Computed values

## RuAl (Pm-3m), step along [1-11] on the (110) surface, unreconstructed, one layer high, from the vicinal (5 4 -1) surface with terraces 10.9 Å wide, mean over the Al atoms with 10 neighbours within 3.09 Å
PBEsol results
z − z_bulk (z along the outward normal of the vicinal surface): -0.01 Å
mean bond-length relaxation (d − d_bulk)/d_bulk: -0.2 %

## Ni-Al compound NiAl (Pm-3m, #221), surface step running in the [011] direction on the (100) facet with aluminum termination, unreconstructed, one layer high, from the vicinal (5 -1 1) surface with terraces 10.1 Å wide, second lowest-energy edge termination in PBEsol at midway chemical potentials, whose least coordinated atom is Al with 6 neighbours, stoichiometric, for the Al atom with 13 neighbours within 2.98 Å
PBEsol results
z − z_bulk (z along the outward normal of the vicinal surface): -0.06 Å
mean bond-length relaxation (d − d_bulk)/d_bulk: -0.8 %